| Compound | System | Method | Remark | Shortest bond length Ga-O [Å] | Longest bond length Ga-O [Å] | Bond length Ga-N (to the adsorbate) [Å] |
|---|---|---|---|---|---|---|
| clean amorphous InGaZnO4 | surface Ga atom (bonded to 3 O, and to N of the adsorbate; 1.8 Å below the adsorbate-free surface's top heavy atom) beside intact adsorbed SiMe3(NHSiMe3), coverage 0.86 per nm² | r2SCAN+rVV10 | one small patch, and a learned potential made the glass; a bond of the surface opens | 1.80 | 1.86 | 1.99 |